Calculated properties

With r2SCAN+rVV10//rev-vdW-DF2, we obtain for atomic Cl adsorbed on Co/Si-terminated CoSi(100) precovered with 6.8 CH3 per nm² (1.17 nm² cell) (remark: the same calculation in rev-vdW-DF2 missed its lab check on clean surfaces; the slab's lower magnetic state isn't used) an adsorption energy (negative if bound) of -3.08 eV and a change in adsorption energy from the clean surface (positive if weaker) of 0.46 eV.

Calculations on the reaction Hf-O + HBr → Hf-Br + H-O of one molecule with one Hf-O bond in amorphous Hf2Si2O5N2 (lowest found in a search over such bonds) with r2SCAN+rVV10 (remark: this method missed its lab check on reaction energies; a learned potential made the glass; the search is unsure in glasses with a metal; the attacked bond doesn't fully break) yield a reaction energy (from the free gas and the empty glass, negative if favourable) of -1.28 eV.

With r²SCAN, we obtain for Be impurity in nickel disilicide (space group Fm-3m) (rich limits from the elemental reference phases or the onset of spontaneous vacancy formation, neglecting secondary compound phases) (remark: not checked against measurements) an equilibrium activation energy of diffusion as an interstitial, from its most stable site (Ni-rich) of 4.63 eV and an equilibrium activation energy of diffusion as an interstitial, from its most stable site (Si-rich) of 4.46 eV.

With r2SCAN-D4//ωB97X-D3(BJ), we obtain for the gas-phase dissociative ionization e⁻ + Co(MeCp)(chd) → Co(MeCp) + chd⁺ + 2 e⁻ (chd: 1,3-cyclohexadiene) (remark: not checked against measurements; the double hybrid and the other functionals disagree) a thermochemical threshold energy at 0 K of 11.06 eV.

Calculations on an F atom (in ClF, which has no bond to the surface; bonded to Cl) of reacted ClF3 (split into ClF (with no bond to the surface), CH3F (with CH3 from the slab, with no bond to the surface) and F (on Si)) on CH3-terminated α-cristobalite SiO2(101) (4.9 Si-CH3/nm²) (adsorbed at a surface density of 0.61 × 10¹⁴ per cm²) with PBEsol ΔSCF on r2SCAN+rVV10 geometries (remark: not checked against measurements; other products may be lower; less sure, as electrons probably drifted into a level that the hole pulls down) yield a core-level F 1s binding-energy shift (relative to F bonded to Cl in gaseous ClF3, a mean over 3 such atoms) of -1.20 eV.

With r2SCAN ΔSCF on r2SCAN+rVV10 geometries, we obtain for an Al atom (in C4H10AlO; bonded to O and C, and to 3 N of the surface) of the adsorbed product of the step AlMe2(OiPr) → AlMe(OiPr)* + Me* on pristine (0001) facet of β-phase Si3N4 (adsorbed at a surface density of 0.67 × 10¹⁴ per cm²) (remark: not checked against measurements; the surface is metastable, as it has a lower form; the product may have lower forms) a core-level Al 2p3/2 binding-energy shift (relative to Al bonded to O and 2 C in gaseous AlMe2(OiPr)) of 0.47 eV, an initial-state part of the Al 2p3/2 shift (relative to Al bonded to O and 2 C in gaseous AlMe2(OiPr)) of 2.03 eV and a final-state (screening) part of the Al 2p3/2 shift (relative to Al bonded to O and 2 C in gaseous AlMe2(OiPr)) of -1.56 eV.

With r2SCAN+rVV10, we obtain for the reaction Si-O + H2O → Si-OH + H-O of one molecule with one Si-O bond in TiSi2O6 in the amorphous state (at a representative 1.61 Å Si–O bond, attacked Si coordinated by 4 O, leaving O by 2 Si, Si–O–Si angle 155°, before adsorption of the molecule) (remark: a learned potential made the glass) a Bader charge of the attacked Si of 3.26 e and a Bader charge of the leaving O of -1.64 e.

Calculations on the gas-phase ligand-exchange reaction Pt(CH3)2F4 + Al(CH3)3 → Pt(CH3)3F3 + Al(CH3)2F with ωB97M-V//ωB97X-D3(BJ) (remark: not checked against measurements) yield an activation enthalpy at 298 K (from separated reactants, singlet path) of 36.5 kJ/mol.

Calculations on the reaction Hf(cyclo[C(CH2)CHCHCHCH])(MeCp)* → Hf(MeCp)* + cyclo[C(CH2)CHCHCHCH]* on Si-terminated HfSi(210) (axes b < c < a) with harmonic transition-state theory on rev-vdW-DF2 (remark: this method missed its lab check on barriers) yield a log10 of the backward rate constant in s⁻¹ (300 °C, per site at unit coverages) of 8.7.

Calculations on the reaction ScCp3(g) + SiH4(g) → ScSi(s) + 3 CpH(g) + 1/2 H2(g) with CCSD(T) with measured sublimation enthalpies and rev-vdW-DF2's formation energy of the solid yield a reaction enthalpy at 298 K of 1.64 eV.

Calculations on one impact of a neutral 35 eV Ar atom on bare TiN(100) (incident along the normal, aimed at a point 0.1 Å from the highest atom, which is N, on a line that passes 0.10 Å from N at the top and 0.10 Å from Ti 2.2 Å below the top, slab at 0 K) with r2SCAN molecular dynamics (remark: not checked against measurements; one trajectory, not a mean) yield a kinetic energy of the reflected Ar of 7.25 eV, a share of its energy that the reflected Ar keeps of 20.7 %, an exit angle of the reflected Ar (from the normal) of 12 degrees and a scattering angle of the reflected Ar (from its incident direction) of 168 degrees.

With PW6B95-D3(BJ)//ωB97X-D3(BJ), we obtain for the gas-phase protolysis MoCp2Cl2 + HI → MoCpCl2I + CpH (remark: the same calculation in ωB97M-V missed its lab check on activation energies) a transition-state enthalpy at 298 K (relative to the separated reactants, triplet path, step 2 of 2) of 133.2 kJ/mol.

Calculations on Al(CH3)3/I-covered γ-TiAl(110) (Al-terminated, 6.6 I/nm²) (periodic surface cell of 1.37 square nanometres) with RPBE//rev-vdW-DF2 (remark: may include a further rebuilding of the surface; a rough estimate, and no saddle) yield an energy to press the molecule through the layer, relative to the gas of 3.60 eV.

Calculations on the gas-phase dissociation Co(CO)(NO)(PMe3)⁺ → Co(CO)(PMe3) + NO⁺ with ωB97M-V//ωB97X-D3(BJ) (remark: not checked against measurements; far from the other functionals; spin-contaminated) yield a dissociation energy at 0 K of 4.77 eV.

Calculations on a vacancy on the O sublattice adjacent to a Zn-on-Sn substitution in rutile stannic oxide (charge +1, spin 1/2, about Cs symmetry, nucleus: Sn with 6 O at 2.04 to 2.08 Å, 4.77 Å from the atom with the most spin, mean of 2 alike) with HSE yield a net spin on the atom (in its Voronoi cell) of 0.000 electrons.

With HSE06 ΔSCF on r2SCAN+rVV10 geometries, we obtain for an O atom (in ClMoO2; bonded to Mo, and to Zr of the surface; O-Mo 1.77 Å, O-surface Zr 2.20 Å) of reacted MoO2Cl2 (split into ClMoO2 (on O and Zr) and Cl (on Zr)) on bare (001) surface of monoclinic ZrO2 (adsorbed at a surface density of 0.93 × 10¹⁴ per cm²) (remark: its lab check passed, but had no case like this; the surface is metastable, as it has a lower form; other products may be lower) a core-level O 1s binding energy (from the vacuum level of the adsorbate-free surface, calibrated to one measured line) of 536.27 eV and a core-level O 1s binding-energy shift (relative to the substrate's own line) of 0.59 eV.

With PW6B95-D3(BJ)//ωB97X-D3(BJ), we obtain for the protonolysis reaction B(CH3)3(g) + HI(g) → BI(CH3)2(g) + CH4(g) (remark: the same calculation in ωB97M-V missed its lab check on activation energies) an activation enthalpy at 298 K (from separated reactants, singlet path) of 61.3 kJ/mol.

With HSE, we obtain for vacancy-compensated Eu-doped Pca2₁ Hf0.5Zr0.5O2, Eu on 12.5% of cation sites and vacancies on 3.12% of O sites (stress-free, Hf14Zr14Eu4O62 SQS supercell, one configuration) (remark: not checked against measurements) a lattice constant a of 5.282 Å, a lattice constant b of 5.096 Å and a lattice constant c of 5.148 Å.

Calculations on the H interstitial adjacent to the H interstitial in cubic yttria (charge -1, spin 1/2, about C3 symmetry, nucleus: O with 4 Y at 2.25 to 2.31 Å and 1 H at 2.53 Å, 2.53 Å from the atom with the most spin, mean of 3 alike) with r2SCAN on HSE06 geometries (remark: this charge is never the stable one) yield a quadrupole coupling eQVzz/h of ¹⁷O of -0.96 MHz and a net spin on the atom (in its Voronoi cell) of 0.046 electrons.

With HSE06 on r2SCAN geometries, we obtain for an O atom (bonded to 1 In and 2 Ga; 2.82 Å from the defect) at interstitial H (charge -1; as H on metal; nearest metals Ga at 1.5 Å, Ga at 2.6 Å, Ga at 2.7 Å, In at 2.8 Å and Ga at 3.1 Å) in indium gallium oxide (amorphous, 1 In per 5 Ga) (remark: such values missed their lab check; a learned potential made the glass; usually not the lowest form at this charge; includes a lasting rearrangement of the glass; the sign means little, as η is near 1) a quadrupole coupling C_Q of ¹⁷O of 5.10 MHz.

Calculations on Rh diffusion via vacancies in molybdenum phosphide (space group P-6m2) (P-site substitutional–vacancy pair, vacancy also on the P site) with PBEsol on r2SCAN geometries (remark: not checked against measurements; an upper bound; activation energies built on it missed their lab check) yield a migration barrier (within the (001) plane) of 1.92 eV, a upper bound on the migration barrier (in all three dimensions) of 3.56 eV and a top of the highest hop in which the guest moves (above the lowest guest-vacancy pair) of 1.23 eV.

With harmonic transition-state theory on RPBE//rev-vdW-DF2, we obtain for the reaction Rh(cod)(Cp)* + O* → Rh(cyclo[CCHCHCHCH])(cod)* + OH* on Rh(111) (cod: 1,5-cyclooctadiene) (remark: an adsorbate's ring lies on the surface, and has nearly left its metal) a log10 of the backward rate constant in s⁻¹ (300 °C, per site at unit coverages) of -3.2.

With HISS, we obtain for interstitial O near the interface of amorphous Al2O3 on amorphous InGaZn4O7 (4.3 Å into the amorphous InGaZn4O7 from interface 1, bonded to 1 Ga + 1 In + 2 Zn at charge 0, bonded to 2 Al + 1 In + 1 Zn at charge -2) (remark: one site in one model; a metastable level in HSE06; includes a wider rearrangement of the stack; not converged with the cell's size; its depth differs with its charge; the same calculation in HSE06 missed its lab check) a transition level above valence band of amorphous InGaZn4O7 (-1/-2) of 1.16 eV.

Calculations on a Si antisite on the C site adjacent to a Si antisite on the C site in 4H-silicon carbide (global-minimum configuration found for each charge state) with r²SCAN (remark: not checked against measurements) yield a lowest principal value of the elastic dipole (positive if it expands the crystal) (charge +1, Fermi level at the valence band top) of 29.0 eV, a middle principal value of the elastic dipole (positive if it expands the crystal) (charge +1, Fermi level at the valence band top) of 46.8 eV and a highest principal value of the elastic dipole (positive if it expands the crystal) (charge +1, Fermi level at the valence band top) of 49.2 eV.